Calculated properties

Within harmonic transition-state theory on optB88-vdW//rev-vdW-DF2, the elementary step BHBr* + * → BH* + Br* on Mo(110) (remark: the same calculation in rev-vdW-DF2 missed its lab check on barriers) is found to have a base-10 logarithm of the forward reaction rate constant in s⁻¹ at 200 °C of 11.2, a base-10 logarithm of the forward reaction rate constant in s⁻¹ at 300 °C of 11.4, a base-10 logarithm of the forward reaction rate constant in s⁻¹ at 400 °C of 11.5 and a log10 of the reverse reaction rate per site in s⁻¹ at unit coverages and 300 °C of 3.5.
Within harmonic transition-state theory on r²SCAN+rVV10//rev-vdW-DF2, the reaction of adsorbed H$_{2}$ with adsorbed F to give adsorbed HF and adsorbed H on Si-terminated IrSi(011) (lattice constants b < a < c) (remark: the same calculation in rev-vdW-DF2 missed its lab check on barriers) is found to have a log10(k$_{f}$/s⁻¹) at 200 °C, per site at unit coverages of -5.2, a log10(k$_{f}$/s⁻¹) at 300 °C, per site at unit coverages of -2.6, a log10(k$_{f}$/s⁻¹) at 400 °C, per site at unit coverages of -0.9 and a log10 of the reverse reaction rate per site in s⁻¹ at unit coverages and 300 °C of 7.8.
Within harmonic transition-state theory on rev-vdW-DF2, NHCH$_{2}$CH$_{2}$N* dissociation to NCH$_{2}$CH$_{2}$N* + H* on the NiAl(110) surface exposing both Al and Ni (remark: this method missed its lab check on barriers) is found to have a base-10 logarithm of the forward reaction rate constant in s⁻¹ at 200 °C of 4.4, a base-10 logarithm of the forward reaction rate constant in s⁻¹ at 300 °C of 5.9, a base-10 logarithm of the forward reaction rate constant in s⁻¹ at 400 °C of 7.1 and a log10 of the reverse reaction rate per site in s⁻¹ at unit coverages and 300 °C of 4.2.
the elementary step *Al(N(CH$_{3}$)$_{2}$)(CH$_{3}$) → *Al(N(CH$_{3}$)$_{2}$) + *CH$_{3}$ on Al$_{3}$Ta(110) (Al termination) was studied in harmonic transition-state theory on optB88-vdW//rev-vdW-DF2 (remark: the same calculation in rev-vdW-DF2 missed its lab check on barriers), where its base-10 logarithm of the forward reaction rate constant in s⁻¹ at 200 °C equals 0.7, its base-10 logarithm of the forward reaction rate constant in s⁻¹ at 300 °C equals 2.7, its base-10 logarithm of the forward reaction rate constant in s⁻¹ at 400 °C equals 4.1 and its log10 of the reverse reaction rate per site in s⁻¹ at unit coverages and 300 °C equals 9.8.
the reaction AlH3(N(CH3)3)* → AlH3* + N(CH3)3* on Al-terminated θ-CuAl2(001) precovered with 15.7 Al per nm² (simulation cell of 1.46 nm² in the surface plane) was studied in harmonic transition-state theory on optB88-vdW//rev-vdW-DF2 (remark: the same calculation in rev-vdW-DF2 missed its lab check on clean surfaces' barriers; the barrier may be too high, as the path starts above the reactants' lowest state; only an estimate, as no saddle converged; may be too fast, as any rise to the separated fragments isn't counted), where its base-10 logarithm of the forward reaction rate constant in s⁻¹ at 200 °C equals 4.4, its base-10 logarithm of the forward reaction rate constant in s⁻¹ at 300 °C equals 5.9, its base-10 logarithm of the forward reaction rate constant in s⁻¹ at 400 °C equals 7.0 and its log10 of the probability of reaction per surface impingement from the gas at 300 °C equals -1.7.
Within harmonic transition-state theory on rev-vdW-DF2, bond scission in SiIN(CH$_{3}$)$_{2}$* yielding SiN(CH$_{3}$)$_{2}$* + I* on hexagonal MoSi$_{2}$(10$\bar{1}$1) terminated by Si atoms (remark: this method missed its lab check on barriers; the saddle has no imaginary mode on a rigid slab) is found to have a base-10 logarithm of the forward reaction rate constant in s⁻¹ at 200 °C of 8.4, a base-10 logarithm of the forward reaction rate constant in s⁻¹ at 300 °C of 9.2 and a base-10 logarithm of the forward reaction rate constant in s⁻¹ at 400 °C of 9.8.
Within harmonic transition-state theory on r²SCAN+rVV10//rev-vdW-DF2, the reaction Mo(C6H6)* → Mo(cyclo[CCHCHCHCHCH])* + H* on Mo/N-terminated β-Mo2N(001) (remark: the same calculation in rev-vdW-DF2 missed its lab check on barriers) is found to have a base-10 logarithm of the forward reaction rate constant in s⁻¹ at 200 °C of 5.1, a base-10 logarithm of the forward reaction rate constant in s⁻¹ at 300 °C of 6.3, a base-10 logarithm of the forward reaction rate constant in s⁻¹ at 400 °C of 7.2 and a log10 of the reverse reaction rate per site in s⁻¹ at unit coverages and 300 °C of 6.6.
Within harmonic transition-state theory on optB88-vdW//rev-vdW-DF2, the reaction BC* → B* + C* on Al-terminated γ-TiAl(110) (remark: the same calculation in rev-vdW-DF2 missed its lab check on barriers) is found to have a base-10 logarithm of the forward reaction rate constant in s⁻¹ at 200 °C of 0.4, a base-10 logarithm of the forward reaction rate constant in s⁻¹ at 300 °C of 2.7, a base-10 logarithm of the forward reaction rate constant in s⁻¹ at 400 °C of 4.2 and a log10 of the reverse reaction rate per site in s⁻¹ at unit coverages and 300 °C of 7.2.
Within harmonic transition-state theory on r²SCAN+rVV10//rev-vdW-DF2, the reaction BOCH(CH2N(CH3)2)(CH3)* → dmap* + B* on Ni(111) (dmap: 1-dimethylamino-2-propoxide) (remark: the same calculation in rev-vdW-DF2 missed its lab check on barriers) is found to have a base-10 logarithm of the forward reaction rate constant in s⁻¹ at 200 °C of -10.1, a base-10 logarithm of the forward reaction rate constant in s⁻¹ at 300 °C of -6.1, a base-10 logarithm of the forward reaction rate constant in s⁻¹ at 400 °C of -3.3 and a log10 of the reverse reaction rate per site in s⁻¹ at unit coverages and 300 °C of 2.7.
the dissociation of BH$_{2}$N(C(CH$_{3}$)(NCH$_{3}$))(CH$_{3}$)* into Me-amd* and BH$_{2}$* on Rh(111) (Me-amd: N,N'-dimethylacetamidinate) was studied in harmonic transition-state theory on r²SCAN+rVV10//rev-vdW-DF2 (remark: the same calculation in rev-vdW-DF2 missed its lab check on barriers; the slab's lower magnetic state isn't used), where its base-10 logarithm of the forward reaction rate constant in s⁻¹ at 200 °C equals 4.5, its base-10 logarithm of the forward reaction rate constant in s⁻¹ at 300 °C equals 6.1, its base-10 logarithm of the forward reaction rate constant in s⁻¹ at 400 °C equals 7.2, its log10 of the reverse reaction rate per site in s⁻¹ at unit coverages and 300 °C equals 8.1 and its log10 of the probability of reaction per surface impingement from the gas at 300 °C equals 0.0.
Within harmonic transition-state theory on rev-vdW-DF2, the elementary step CH$_{2}$NH* + * → CHNH* + H* on Cu(111) (remark: this method missed its lab check on barriers) is found to have a base-10 logarithm of the forward reaction rate constant in s⁻¹ at 200 °C of 1.6, a base-10 logarithm of the forward reaction rate constant in s⁻¹ at 300 °C of 3.4, a base-10 logarithm of the forward reaction rate constant in s⁻¹ at 400 °C of 4.7, a log10 of the reverse reaction rate per site in s⁻¹ at unit coverages and 300 °C of 7.3 and a log10 of the probability of reaction per surface impingement from the gas at 300 °C of -6.5.
Within harmonic transition-state theory on r²SCAN+rVV10//rev-vdW-DF2, the reaction Al(N(CH$_{3}$)$_{2}$)* → Al* + N(CH$_{3}$)$_{2}$* on Al/Ir-terminated IrAl(110) (remark: the same calculation in rev-vdW-DF2 missed its lab check on barriers) is found to have a base-10 logarithm of the forward reaction rate constant in s⁻¹ at 200 °C of -3.4, a base-10 logarithm of the forward reaction rate constant in s⁻¹ at 300 °C of -0.8, a base-10 logarithm of the forward reaction rate constant in s⁻¹ at 400 °C of 1.0 and a log10 of the reverse reaction rate per site in s⁻¹ at unit coverages and 300 °C of 8.8.
the surface reaction CCHCC_ads → CHC_ads + C2_ads over Ir(211) was studied in harmonic transition-state theory on optB88-vdW//rev-vdW-DF2 (remark: the same calculation in rev-vdW-DF2 missed its lab check on barriers), where its base-10 logarithm of the forward reaction rate constant in s⁻¹ at 200 °C equals 3.1, its base-10 logarithm of the forward reaction rate constant in s⁻¹ at 300 °C equals 4.9, its base-10 logarithm of the forward reaction rate constant in s⁻¹ at 400 °C equals 6.3 and its log10 of the reverse reaction rate per site in s⁻¹ at unit coverages and 300 °C equals -2.8.
RuO$_{2}$(ads) → RuO(ads) + O(ads) on Ru(0001) at an O precoverage of 3.9 nm⁻² (simulation cell of 1.02 nm² in the surface plane) was studied in harmonic transition-state theory on rev-vdW-DF2 (remark: this method missed its lab check on clean surfaces' barriers; the layer rearranges into a higher form than its reference, and a lower one may exist), where its base-10 logarithm of the forward reaction rate constant in s⁻¹ at 200 °C equals 7.4, its base-10 logarithm of the forward reaction rate constant in s⁻¹ at 300 °C equals 8.3, its base-10 logarithm of the forward reaction rate constant in s⁻¹ at 400 °C equals 9.0 and its log10 of the reverse reaction rate per site in s⁻¹ at unit coverages and 300 °C equals 9.6.
the dissociation of adsorbed C$_{2}$H$_{5}$ into adsorbed CH$_{3}$CH and adsorbed H on the Si-terminated (021) surface of C49-TiSi$_{2}$ (indexed with a < c < b) was studied in harmonic transition-state theory on rev-vdW-DF2 (remark: this method missed its lab check on barriers), where its base-10 logarithm of the forward reaction rate constant in s⁻¹ at 200 °C equals 4.2, its base-10 logarithm of the forward reaction rate constant in s⁻¹ at 300 °C equals 5.7, its base-10 logarithm of the forward reaction rate constant in s⁻¹ at 400 °C equals 6.8 and its log10 of the reverse reaction rate per site in s⁻¹ at unit coverages and 300 °C equals 8.9.
Within harmonic transition-state theory on rev-vdW-DF2, the reaction Ru(chd)* → Ru* + chd* on Ru/Si-terminated CsCl-type RuSi(110) (chd: 1,3-cyclohexadiene) (remark: this method missed its lab check on barriers; only an estimate, as no saddle converged) is found to have a base-10 logarithm of the forward reaction rate constant in s⁻¹ at 200 °C of -8.1, a base-10 logarithm of the forward reaction rate constant in s⁻¹ at 300 °C of -4.5, a base-10 logarithm of the forward reaction rate constant in s⁻¹ at 400 °C of -2.0 and a log10 of the reverse reaction rate per site in s⁻¹ at unit coverages and 300 °C of 5.1.
the reaction SiHI* → SiI* + H* on Si-terminated MnP-type RhSi(011) (axes b < a < c) was studied in harmonic transition-state theory on optB88-vdW//rev-vdW-DF2 (remark: the same calculation in rev-vdW-DF2 missed its lab check on barriers), where its base-10 logarithm of the forward reaction rate constant in s⁻¹ at 200 °C equals 10.0, its base-10 logarithm of the forward reaction rate constant in s⁻¹ at 300 °C equals 10.5, its base-10 logarithm of the forward reaction rate constant in s⁻¹ at 400 °C equals 10.8 and its log10 of the reverse reaction rate per site in s⁻¹ at unit coverages and 300 °C equals 11.3.
Co(CH$_{2}$CHCH)(ads) → Co(ads) + CH$_{2}$CHCH(ads) on Co(0001) was studied in harmonic transition-state theory on rev-vdW-DF2 (remark: this method missed its lab check on barriers; the saddle has no imaginary mode on a rigid slab), where its base-10 logarithm of the forward reaction rate constant in s⁻¹ at 200 °C equals 11.8, its base-10 logarithm of the forward reaction rate constant in s⁻¹ at 300 °C equals 11.9, its base-10 logarithm of the forward reaction rate constant in s⁻¹ at 400 °C equals 12.0 and its log10 of the reverse reaction rate per site in s⁻¹ at unit coverages and 300 °C equals 11.4.
the Langmuir–Hinshelwood step SiN(CH$_{3}$)$_{2}$* + H* → HN(CH$_{3}$)$_{2}$* + Si* on Si-terminated tetragonal WSi$_{2}$(112) was studied in harmonic transition-state theory on optB88-vdW//rev-vdW-DF2 (remark: the same calculation in rev-vdW-DF2 missed its lab check on barriers; the saddle is only one stage's, and another may be higher; DFT didn't follow the whole path), where its log10(k$_{f}$/s⁻¹) at 200 °C, per site at unit coverages equals 0.0, its log10(k$_{f}$/s⁻¹) at 300 °C, per site at unit coverages equals 2.3, its log10(k$_{f}$/s⁻¹) at 400 °C, per site at unit coverages equals 3.9 and its log10 of the reverse reaction rate per site in s⁻¹ at unit coverages and 300 °C equals 3.8.
Within harmonic transition-state theory on r²SCAN+rVV10//rev-vdW-DF2, the reaction SiBr4* → SiBr3* + Br* on Si-terminated ZrSi2(021) (axes c < a < b) (remark: the same calculation in rev-vdW-DF2 missed its lab check on barriers) is found to have a base-10 logarithm of the forward reaction rate constant in s⁻¹ at 200 °C of 10.2, a base-10 logarithm of the forward reaction rate constant in s⁻¹ at 300 °C of 10.7, a base-10 logarithm of the forward reaction rate constant in s⁻¹ at 400 °C of 11.0, a log10 of the reverse reaction rate per site in s⁻¹ at unit coverages and 300 °C of -7.2 and a log10 of the probability of reaction per surface impingement from the gas at 300 °C of -1.9.
Within harmonic transition-state theory on RPBE//rev-vdW-DF2, the splitting of adsorbed SiH$_{2}$I$_{2}$ into adsorbed SiHI$_{2}$ and one hydrogen adatom on the silicon-terminated (210) face of HfSi (axis lengths b < c < a) (remark: it probably has a faster way to split) is found to have a base-10 logarithm of the forward reaction rate constant in s⁻¹ at 200 °C of 11.5, a base-10 logarithm of the forward reaction rate constant in s⁻¹ at 300 °C of 11.8, a base-10 logarithm of the forward reaction rate constant in s⁻¹ at 400 °C of 12.0 and a log10 of the probability of reaction per surface impingement from the gas at 300 °C of 0.0.
Within harmonic transition-state theory on r²SCAN+rVV10//rev-vdW-DF2, the reaction Ti(N(CH3)2)4* → Ti(CH3NCH2)(N(CH3)2)3* + H* on Si-terminated TiSi(210) (axes b < c < a) (remark: the same calculation in rev-vdW-DF2 missed its lab check on barriers) is found to have a base-10 logarithm of the forward reaction rate constant in s⁻¹ at 200 °C of 6.2, a base-10 logarithm of the forward reaction rate constant in s⁻¹ at 300 °C of 7.3, a base-10 logarithm of the forward reaction rate constant in s⁻¹ at 400 °C of 8.1, a log10 of the reverse reaction rate per site in s⁻¹ at unit coverages and 300 °C of 8.4 and a log10 of the probability of reaction per surface impingement from the gas at 300 °C of 0.0.
the reaction Ni(iPr-amd)* + H* → Ni* + HiPr-amd* on Ni/Si-terminated NiSi(111) (HiPr-amd: N,N'-diisopropylacetamidine, iPr-amd: N,N'-diisopropylacetamidinate) was studied in harmonic transition-state theory on RPBE//rev-vdW-DF2 (remark: no saddle was found on the path), where its log10(k$_{f}$/s⁻¹) at 200 °C, per site at unit coverages equals -4.5, its log10(k$_{f}$/s⁻¹) at 300 °C, per site at unit coverages equals -1.2, its log10(k$_{f}$/s⁻¹) at 400 °C, per site at unit coverages equals 1.2 and its log10 of the reverse reaction rate per site in s⁻¹ at unit coverages and 300 °C equals 7.2.
Within harmonic transition-state theory on r²SCAN+rVV10//rev-vdW-DF2, the elementary step *Al(CH$_{3}$CH(CH$_{2}$)CH$_{3}$)2I → *Al(CH$_{3}$CH(CH$_{2}$)CH$_{3}$)I + *CH$_{3}$CH(CH$_{2}$)CH$_{3}$ over the Al–Sc-terminated Al$_{3}$Sc (111) facet (remark: the same calculation in rev-vdW-DF2 missed its lab check on barriers; an adsorbate has partly split) is found to have a base-10 logarithm of the forward reaction rate constant in s⁻¹ at 200 °C of 4.7, a base-10 logarithm of the forward reaction rate constant in s⁻¹ at 300 °C of 6.1 and a base-10 logarithm of the forward reaction rate constant in s⁻¹ at 400 °C of 7.0.
Within harmonic transition-state theory on optB88-vdW//rev-vdW-DF2, the reaction NbBr5* + SiI3* → NbBr4* + SiBrI3* on Si-terminated NbSi2(10-12) (remark: the same calculation in rev-vdW-DF2 missed its lab check on barriers; further bonds break past the saddle) is found to have a log10(k$_{f}$/s⁻¹) at 200 °C, per site at unit coverages of 2.8, a log10(k$_{f}$/s⁻¹) at 300 °C, per site at unit coverages of 4.5, a log10(k$_{f}$/s⁻¹) at 400 °C, per site at unit coverages of 5.7 and a log10 of the reverse reaction rate per site in s⁻¹ at unit coverages and 300 °C of 8.6.
dissociation of adsorbed HN(CH$_{3}$)$_{2}$ into N(CH$_{3}$)$_{2}$* and H* on Si-terminated TaSi$_{2}$(10$\bar{1}$2) was studied in harmonic transition-state theory on rev-vdW-DF2 (remark: this method missed its lab check on barriers), where its base-10 logarithm of the forward reaction rate constant in s⁻¹ at 200 °C equals 4.7, its base-10 logarithm of the forward reaction rate constant in s⁻¹ at 300 °C equals 6.1, its base-10 logarithm of the forward reaction rate constant in s⁻¹ at 400 °C equals 7.1, its log10 of the reverse reaction rate per site in s⁻¹ at unit coverages and 300 °C equals 2.1 and its log10 of the probability of reaction per surface impingement from the gas at 300 °C equals -1.0.